DFT results

compound, symmetry, functional, energy of formation [eV per atom]
Ag2S3, #43, r2SCAN+rVV10, 0.02